According to r²SCAN, an ordered alloy formed by replacing 1 out of every 16 Ru atoms with Se in Ru (ruthenium metal) in No. 194 (neutral Ru15Se cell of symmetry Pm, in tension along [0001], other stresses relaxed) (remark: run without spin, though a magnetic state lies lower at the highest stress; the cell distorts with no load, and only one orientation of that was followed) has a d(Ru–Ru) (most elongated Ru–Ru bond, tensile strain ε = 0%) of 2.787 Å, a d(Ru–Ru) (most elongated Ru–Ru bond, tensile strain ε = 1%) of 2.818 Å, a d(Ru–Ru) (most elongated Ru–Ru bond, tensile strain ε = 2.5%) of 2.864 Å, a d(Ru–Ru) (most elongated Ru–Ru bond, tensile strain ε = 5%) of 2.942 Å, a d(Ru–Ru) (most elongated Ru–Ru bond, tensile strain ε = 7.5%) of 3.030 Å and a d(Ru–Ru) (most elongated Ru–Ru bond, tensile strain ε = 8.8%) of 3.077 Å.